Simulation summary

crystal & symmetry & case & method & remark & result \\
\hline
YNiSb0.486Bi0.514 & F-43m & random alloy & r2SCAN meta-GGA & - & enthalpy of mixing 1.1 meV per atom; mixing enthalpy interaction parameter 0.013 eV per shared site; density 7.99 g/cm³; relative volume of mixing ΔV_mix/V_Vegard 0.0 % \\
InAsS4 & I-4 & S vacancy & r2SCAN+rVV10 with HSE06 band edges & - & trap level E_t − E_v (2−/−) 2.52 eV; trap depth E_c − E_t (2−/−) 0.42 eV \\
alpha-Ge3N4(11-20) surface & - & top layer half a layer of N, then Ge, from the bulk band edges & HSE06 hybrid DFT & - & electron affinity χ 4.50 eV \\
Cd2HgTe2Se & No. 36 & N_Se, under the most favorable growth conditions for the defect & r2SCAN+rVV10 with HSE06 band edges & - & defect formation energy with E_F halfway between the VBM and CBM 3.52 eV \\
CaPdPb & P-62m & (11-21) surface, ending in half a plane of Pd over 2 Pd and, on the other side, ending in half a plane of Pd over Pb & r2SCAN meta-GGA & - & surface energy averaged over both terminations 0.80 J m-2; mean direction-averaged surface stress (tensile positive) 0.9 N/m \\
RuP3 & P-1 & Si on P's site, site 2i at 0.16 0.78 0.34, in the growth that favours it most & r2SCAN with HSE06 band edges & - & defect formation energy with E_F halfway between the VBM and CBM 0.45 eV \\
C36 Zn2Hf(10-10) surface & - & top layer Hf2Zn3, then 4 Zn & r2SCAN meta-GGA & - & WF 4.06 eV \\
Zn4O9As2 & No. 14 & Va_Zn, Wyckoff position 4e at (0.29, 0.74, 0.96) & r2SCAN with HSE06 band edges & - & trap level E_t − E_v (2+/3+) 0.45 eV; trap depth E_c − E_t (2+/3+) 3.36 eV; trap level E_t − E_v (0/2+) 0.66 eV; trap depth E_c − E_t (0/2+) 3.15 eV; acceptor ionization energy (−/0) 0.86 eV; trap depth E_c − E_t (−/0) 2.94 eV \\
SmCuSn & P63mc & (10-10) surface, ending in half a plane of Sm over CuSn & r2SCAN meta-GGA & - & surface energy 1.52 J m-2 \\
MoErO4Cl & No. 12 & - & r2SCAN with HSE06 band edges & only lower bounds & p-type doping limit above the VBM 0.86 eV; depth of the n-type pinning level below E_C -0.01 eV \\
Zr5BN4(110) surface & No. 87 & top layer ZrN, then ZrN and ZrB & r2SCAN meta-GGA & - & outward shift δz of outer Zr atoms with respect to mid-slab -0.12 Å; outward shift δz of outer N atoms with respect to mid-slab -0.09 Å \\
aluminum tin selenide Al4SnSe7 & No. 7 & Mg_Al, 2a position (0.5, 0.07, 0.0), optimal growth conditions for forming this defect & r2SCAN+rVV10 with HSE06 band edges & - & defect formation energy with E_F halfway between the VBM and CBM 0.27 eV \\